{"formula": "Ti2N", "sg": "Pnnm", "case": "on the lattice of Zr2N", "xc": "PBEsol", "density of states N(E) averaged over approximately E_F ± 0.2 eV [states/eV per atom]": 0.656, "free-carrier plasma energy averaged over all directions [eV]": 2.981, "direction-averaged ρλ [10⁻¹⁶ Ω m²]": 16.05}
{"formula": "Ti2Co2Al", "sg": "Immm", "xc": "r2SCAN", "density of states N(E) averaged over approximately E_F ± 0.2 eV [states/eV per atom]": 0.594}
{"formula": "CaScCu2Sn2", "sg": "P-3m1", "xc": "PBEsol", "density of states N(E) averaged over approximately E_F ± 0.2 eV [states/eV per atom]": 0.449, "Voigt–Reuss–Hill shear modulus [GPa]": 40.47, "polycrystalline Young's modulus (Hill) [GPa]": 100.9, "single-crystal elastic constant C11 [GPa]": 162.5, "single-crystal elastic constant C12 [GPa]": 54.32, "single-crystal elastic constant C13 [GPa]": 34.12}
{"formula": "Hf2TaTiN2", "sg": "Amm2", "case": "on the lattice of Hf2ZrTiN2", "xc": "HSE06", "density of states N(E) averaged over approximately E_F ± 0.2 eV [states/eV per atom]": 0.327}